interstitial H near the interface of HfO2 on GaN(0001) (2.5 Å into the GaN from interface 1, the Ga face, (0001), of GaN against HfO2, bonded to 1 N at charge +1, bonded to 3 Ga at charge -1, Fermi level at the VBM of GaN, against H2 molecules) was studied in HSE06 (remark: one site in one model; not checked against measurements), where its formation energy, charge state +1 equals -0.80 eV, its formation energy, charge state 0 equals 2.99 eV and its formation energy, charge state -1 equals 4.89 eV.
Within HISS, C_Si near the SiO2/4H-SiC heterointerface, model 3 with both polar faces (4.1 Å into the amorphous SiO2 from interface 1, the Si face, (0001), of 4H-SiC against SiO2, at a site bonded to 4 O, Fermi level at the VBM of 4H-SiC, against graphite and Si) (remark: one site in one model; not checked against measurements) is found to have a formation energy, charge state +1 of 6.93 eV.
COOH adsorbed on Mo(110) precovered with 2.9 (CH3)3CN per nm² (1.75 nm² cell) was studied in optB88-vdW//rev-vdW-DF2 (remark: the same calculation in rev-vdW-DF2 missed its lab check on clean surfaces), where its ΔE_form with H2O, CH4 and H2 gases as the energy reference equals 0.65 eV.
Within RPBE//rev-vdW-DF2, C2H5 adsorbed on Ru(0001) precovered with 11.8 F per nm² (1.02 nm² cell) (remark: the same calculation in rev-vdW-DF2 missed its lab check on clean surfaces; the layer rearranges into a higher form than its reference, and a lower one may exist) is found to have a formation energy referenced to gas-phase CH4 and H2 of 2.75 eV and a coverage-induced change in adsorption energy from the clean surface (positive if weaker) of 1.11 eV.
Within RPBE//rev-vdW-DF2, CH3NCHCCH2 on Al/Cu-terminated θ-CuAl2(101) (remark: the same calculation in rev-vdW-DF2 missed its lab check) is found to have a ΔE_form with CH4, NH3 and H2 gases as the energy reference of 5.43 eV.
PF2_ads on rhodium (100) was studied in optB88-vdW//rev-vdW-DF2 (remark: the same calculation in rev-vdW-DF2 missed its lab check), where its ΔE_form with HF, PH3 and H2 gases as the energy reference equals -3.07 eV.
cyclo[CH2CH2CH2CHCH2CH2CHCH](ads) on Ir(100) was studied in r2SCAN+rVV10//rev-vdW-DF2 (remark: the same calculation in rev-vdW-DF2 missed its lab check), where its formation energy referenced to gas-phase CH4 and H2 equals 5.77 eV.
Within r²SCAN, an H interstitial defect near the HfO2–GaAs(110) interface (1.7 Å into the amorphous HfO2 from interface 2, the lower (110) face of GaAs against HfO2, bonded to 1 O at charge +1, bonded to 1 Ga + 1 Hf at charge -1, Fermi level at the VBM of GaAs, against H2 molecules) (remark: one site in one model; the H stays a proton, with its electrons on the stack's own atoms; not checked against measurements) is found to have a formation energy, charge state 0 of 0.99 eV.
Within r2SCAN+rVV10//rev-vdW-DF2, AlClI adsorbed on Al-terminated D023-ZrAl3(110) (remark: the same calculation in rev-vdW-DF2 missed its lab check) is found to have a ΔE_form (ref. Al(s), HCl(g), HI(g), H2(g)) of -3.60 eV.
Within HISS, O vacancy near the amorphous La2O3/amorphous HfO2 interface (distance to interface 1 = 4.3 Å, in a-HfO2, Hf coordination number 3, EF − E_VBM(a-La2O3) = 0, μ from the O2 molecule) (remark: one site in one model; not checked against measurements) is found to have a formation energy, charge state +1 of 3.44 eV and a formation energy, charge state 0 of 7.09 eV.
C2 adsorbed on Si-terminated NbSi2(10-12) precovered with 11.7 Si per nm² (1.53 nm² cell) was studied in rev-vdW-DF2 (remark: this method missed its lab check on clean surfaces; the surface itself rearranges; the layer rearranges into a lower form than its reference), where its formation energy referenced to gas-phase CH4 and H2 equals 3.89 eV and its coverage-induced change in adsorption energy from the clean surface (positive if weaker) equals 0.64 eV.
CH3CH adsorbed on Hf/N-terminated HfN(100) was studied in RPBE//rev-vdW-DF2 (remark: the same calculation in rev-vdW-DF2 missed its lab check), where its formation energy referenced to gas-phase CH4 and H2 equals 2.40 eV.
interstitial H near the interface of amorphous ZrO2 on amorphous Al2O3 (1.9 Å into the amorphous ZrO2 from interface 2, bonded to 1 O at charge +1, bonded to 2 Zr at charge -1, Fermi level at the VBM of amorphous ZrO2, against H2 molecules) was studied in r²SCAN (remark: one site in one model; the H stays a proton, with its electrons on the stack's own atoms; not checked against measurements), where its formation energy, charge state 0 equals 0.70 eV.
Within HSE06, P vacancy point defect near the junction of InP(001) and In0.5Ga0.5As lattice-coherent with it in the plane (2.3 Å into the InP from interface 1, at a site bonded to 4 In, Fermi level at the VBM of In0.5Ga0.5As, against black P) (remark: one site in one model; not checked against measurements) is found to have a formation energy, charge state +3 of 2.76 eV, a formation energy, charge state +2 of 2.75 eV, a formation energy, charge state +1 of 2.28 eV, a formation energy, charge state 0 of 2.94 eV and a formation energy, charge state -1 of 3.45 eV.
Within HSE06, an H interstitial defect near the Al2O3–In0.5Ga0.5As(110) interface (0.3 Å into the amorphous Al2O3 from interface 2, the lower (110) face of In0.5Ga0.5As against Al2O3, bonded to 1 As at charge +1, bonded to 1 As at charge -1, Fermi level at the VBM of In0.5Ga0.5As, against H2 molecules) (remark: one site in one model; not checked against measurements) is found to have a formation energy, charge state +1 of -0.45 eV and a formation energy, charge state 0 of 0.19 eV.
Within r²SCAN, O_i defect in amorphous In-Ga-Zn oxide, cation ratio In:Ga:Zn = 2:1:2 (site where it relaxes to a peroxide ion in the 0 charge state, one O coordinated to Zn at 1.94 and 1.95 Å, the other to Ga at 1.90 Å and Zn at 2.10 Å, Fermi level at the CBM, relative to ½O2) (remark: a learned potential made the glass; not checked against measurements, and a related check on crystals missed; one site in one model; includes a lasting rearrangement of the glass) is found to have a formation energy of the defect in the -2 charge state of -0.52 eV.
a Si monovacancy near the interface between Si4O5N2 and Si(001) (in Si, d = 7.7 Å from interface 1, site CN = 4 (Si), EF − EV(Si) = 0, referenced to Si) was studied in HISS (remark: one site in one model; not checked against measurements), where its formation energy, charge state +2 equals 4.16 eV, its formation energy, charge state -1 equals 5.37 eV and its formation energy, charge state -2 equals 6.76 eV.
Within HISS, an Al vacancy near the interface of SiO2 on the polar faces of Al0.25Ga0.75N (0.6 Å into the Al0.25Ga0.75N from interface 1, the metal face, (0001), of Al0.25Ga0.75N against SiO2, at a site bonded to 3 N + 1 O, Fermi level at the VBM of Al0.25Ga0.75N, against fcc Al) (remark: one site in one model; includes a wider rearrangement of the stack; a hybrid's energy for a metal is a doubtful reference; not checked against measurements) is found to have a formation energy, charge state +2 of 3.71 eV and a formation energy, charge state +1 of 5.84 eV.
a single silicon vacancy near the boundary between SiO2 and (001) Si0.75Ge0.25 epitaxially strained to Si (in Si0.75Ge0.25, 0.9 Å off interface 1, site with 2 O and 2 Si bonds, EF − E_VBM(Si0.75Ge0.25) = 0, Si as reservoir) was studied in HSE06 (remark: one site in one model; includes a wider rearrangement of the stack; its rebonding leaves an atom further out short of a bond; not checked against measurements), where its formation energy, charge state -2 equals 3.31 eV.
Within rev-vdW-DF2, SiClN(C(CH3)(NCH3))(CH3) adsorbed on a cobalt/silicon-terminated CoSi2(110) slab (remark: this method missed its lab check) is found to have a formation energy, gas references CH4, NH3, SiH4, HCl and H2 of 1.46 eV.
Within r²SCAN, O vacancy near the amorphous La2O3/amorphous SiO2 interface (distance to interface 2 = 0.1 Å, in a-SiO2, neighbors 2 × La, 1 × Si, EF − E_VBM(a-La2O3) = 0, μ from the O2 molecule) (remark: one site in one model; a nearby site is lower; a lower state of another sort isn't counted; includes a wider rearrangement of the stack; not converged with the cell's size; not checked against measurements) is found to have a formation energy, charge state +2 of 0.59 eV.
interstitial H near the interface of pseudomorphic Al0.25Ga0.75As on GaAs(001) (0.1 Å into the GaAs from interface 1, bonded to 1 As + 1 Ga at charge +1, bonded to 1 Ga at charge -1, Fermi level at the VBM of GaAs, against H2 molecules) was studied in r²SCAN (remark: one site in one model; not checked against measurements), where its formation energy, charge state +1 equals 0.99 eV, its formation energy, charge state 0 equals 1.93 eV and its formation energy, charge state -1 equals 2.17 eV.
Al(CH3)2 adsorbed on (110)-oriented, Al/Co-terminated CoAl after prior adsorption of 6.6 Cl atoms per nm² (lateral cell area: 0.91 nm²) was studied in rev-vdW-DF2 (remark: this method missed its lab check on clean surfaces), where its formation energy with Al(s), CH4(g) and H2(g) as reference states equals 0.01 eV.
interstitial oxygen close to the interface of SiO2 with the (001) face of silicon (model 3) (2.4 Å from interface 1 on the amorphous SiO2 side, Fermi level at the Si VBM, O2 molecules as reference, 2 Si neighbours (q = 0), 2 Si neighbours (q = -2)) was studied in HISS (remark: one site in one model; the defect moves or rebonds away from this site; its depth differs with its charge; not checked against measurements), where its formation energy, charge state -1 equals 1.80 eV.